DFT results

compound	symmetry	case	theory	work function φ [eV]
(001)-oriented tetragonal LuHfN2 surface	I4_1/amd, tetragonal	-	r²SCAN	1.78
(11-20)-oriented trigonal Ir3Be2Al surface	P-3m1, trigonal	-	r²SCAN	5.06
(105)-oriented ThCr2Si2-type SrCo2Si2 surface	-	non-spin-polarized	GGA-PBEsol	3.04
(101)-oriented orthorhombic ZrWMn surface	Imma, orthorhombic	-	r²SCAN	3.20
(21-30)-oriented hexagonal Zr3Ta2Ga3C surface	P6_3/mcm, hexagonal	-	GGA-PBEsol	4.55
(10-1)-oriented monoclinic NaTaTe2 surface	P2_1/m, monoclinic	-	r2SCAN+rVV10	4.09
(111)-oriented tetragonal LaNiIrAs2 surface	P4/nmm, tetragonal	non-spin-polarized	r²SCAN	3.98
(221)-oriented tetragonal ZrGa2Al surface	P4/mmm, tetragonal	-	r²SCAN	4.14